| formula | space group | system | method | remark | result |
|---|---|---|---|---|---|
| alpha-quartz SiO2 | P3_221 | H(i)–O(i) center, overall spin moment 0 μB when the defect charge is +1, 1 μB when it is 0, metastable arrangement when it is 0 | r²SCAN | a lower electronic state was found; one vibration describes it poorly; such values missed their lab check | S (q = +1, from the q = 0 geometry) 49; effective mode energy in charge state +1, one-dimensional +1/0 configuration coordinate 42 meV; S (q = 0, from the q = +1 geometry) 120; effective mode energy in charge state 0, one-dimensional +1/0 configuration coordinate 37 meV |
| baddeleyite-type HfO2 | - | N(i), overall spin moment 0 μB when the defect charge is +1, 1 μB when it is 0, metastable arrangement when it is 0 | r²SCAN | one vibration describes it poorly; from an extrapolated curve; such values missed their lab check | S (q = 0, from the q = +1 geometry) 110 |
| β-Si3N4 | - | Ge(N), 3-fold Si-coordinated N site, mean distance 1.73 Å, total magnetic moment 0 μB for q = +3 and 1 μB for q = +2, metastable configuration for q = +3 | HISS | a lower electronic state was found; one charge is never the lowest (negative U); one vibration describes it poorly; such values missed their lab check | S (q = +3, from the q = +2 geometry) 34; effective mode energy in charge state +3, one-dimensional +3/+2 configuration coordinate 38 meV; S (q = +2, from the q = +3 geometry) 46; effective mode energy in charge state +2, one-dimensional +3/+2 configuration coordinate 39 meV; photoluminescence linewidth at 0 K for recombination of a conduction-band electron with the defect in charge state +3 0.50 eV |